{"formula": "Ni3Al", "sg": "Pm-3m", "case": "interstitial He, most stable site, He next to 6 Ni", "xc": "r2SCAN", "remark": "run without spin, though r2SCAN would give the crystal moments", "vibrational energy ħω of He in the fixed host (lowest of three modes) [meV]": 38, "vibrational energy ħω of He in the fixed host (middle of three modes) [meV]": 38, "vibrational energy ħω of He in the fixed host (highest of three modes) [meV]": 40}
{"formula": "cubic Ta (tantalum)", "sg": "Im-3m", "case": "helium hopping between interstitial positions, highest saddle point along the three-dimensional migration path, He with 3 Ta in its first coordination shell", "xc": "r2SCAN", "vibrational energy ħω of He in the fixed host (lower of two modes across the path) [meV]": 80, "vibrational energy ħω of He in the fixed host (higher of two modes across the path) [meV]": 80}
{"formula": "Ta2N", "sg": "P-31m", "case": "He migration by the interstitial mechanism, at the highest saddle for diffusion in three dimensions, He next to 4 Ta and 3 N", "xc": "r2SCAN", "vibrational energy ħω of He in the fixed host (lower of two modes across the path) [meV]": 80, "vibrational energy ħω of He in the fixed host (higher of two modes across the path) [meV]": 102}